With r2SCAN+rVV10, we obtain for SnMoN2 (Ima2, #46) a cell volume per atom of 14.0 Å³ per atom.

Calculations on Li7Au3Bi6 (I-43d, #220) with r²SCAN yield a heat of formation of -0.29 eV/atom.

Calculations on MgV2S3 (R-3c, #167) with GGA-PBEsol yield a magnetic moment of 0.00 μB per atom.

With r²SCAN, we obtain for Sr2Y2CP2 (C2/m, #12) (remark: the magnetic order is undecided) a largest local moment of 0.03 Bohr magnetons, a magnetic polarization J of 0.03 T and a Fermi-level spin polarization magnitude of 22 %.